1. 4H-silicon carbide, scandium–oxygen complex (ScSi–OC), 4H polytype, charge -1, Cs symmetry, atom: the defect's O, with 2 Si and 1 Sc as neighbours: HSE06 at r2SCAN's lattice highest local vibrational mode (LVM) frequency with only this atom allowed to move 787 cm-1